Computed values

[r2SCAN meta-GGA] orthorhombic Fe12GaGe3 (space group No. 44) (remark: doubtful: it includes the strain energy of another functional's geometry): mixing energy relative to Fe3Ge and Fe3Ga in the P63/mmc structure = -2.149 meV per atom